Simulation summary

When Cu2 I2 K1 Sr2 (P-6m2, #187) is calculated with r2SCAN, the net magnetization is 0.00 μ_B/atom.

When Ag2 F6 Si1 (Fm-3m, #225) is calculated with vdW-DF-cx, the net magnetization is 0.00 μ_B/atom.

When Ba1 K4 P2 Se1 (I4/mcm, #140) is calculated with r2SCAN+rVV10, the net magnetization is 0.00 μ_B/atom.

We ran r2SCAN+D4 on Al1 Br4 Cl4 P1 (P-43m, #215) and found that its net magnetization is 0.00 μ_B/atom.

When Cu1 Rb1 S4 Y2 (Cmcm, #63) is calculated with r2SCAN, the net magnetization is 0.00 μ_B/atom.

When Ba1 K3 Mg1 Pt1 (P4/nmm, #129) is calculated with r2SCAN, the net magnetization is 0.00 μ_B/atom.

When Ga1 Nb1 O6 Sr2 (R-3m, #166) is calculated with r2SCAN+rVV10, the net magnetization is 0.00 μ_B/atom.

When post-aragonite SrCO3 is calculated with r2SCAN, the net magnetization is 0.00 μ_B/atom.